DFT results

La2SbS (R-3m)
functional: r2SCAN+rVV10
occupation n_5d per La atom: 2.0
occupation n_4f per La atom: 0.2
occupied La 4f band centre relative to E_F: -2.08 eV
occupation n_5s per Sb atom: 1.5
occupied Sb 5s band centre relative to E_F: -9.09 eV
occupation n_5p per Sb atom: 3.7

CrMn3Te4 (#164)
functional: r²SCAN
occupation n_5p per Te atom: 4.9
occupied Te 5p band centre relative to E_F: -3.48 eV

K2Fe(SeO4)2·2H2O (#2)
functional: r2SCAN+U
occupation n_4p per Se atom: 1.4
occupied Se 4p band center relative to the valence band maximum: -6.99 eV
occupation n_2p per O atom: 4.9
occupied O 2p band center relative to the valence band maximum: -4.21 eV

CoAl4B2O10 (P21/c)
functional: r2SCAN+U
occupation n_2p per O atom: 5.1
occupied O 2p band center relative to the valence band maximum: -3.91 eV

Fr2S2 (#71)
functional: r2SCAN+rVV10
occupation n_3p per S atom: 4.9
occupied S 3p band center relative to the valence band maximum: -2.28 eV

InMgBiBr6 (#163)
functional: r2SCAN+rVV10
occupation n_4p per Br atom: 5.5
occupied Br 4p band center relative to the valence band maximum: -2.54 eV

CmAsO4 (#88)
functional: r²SCAN
Cm 6d orbital occupancy per atom: 1.1
centroid of the occupied Cm 6d PDOS (VBM set to zero): -3.47 eV
Cm 5f orbital occupancy per atom: 7.1
centroid of the occupied Cm 5f PDOS (VBM set to zero): -0.52 eV
occupation n_4s per As atom: 0.6
occupied As 4s band center relative to the valence band maximum: -8.63 eV

Pt6MgLa2B (#166)
functional: r²SCAN
occupation n_2p per B atom: 2.7
occupied B 2p band centre relative to E_F: -5.34 eV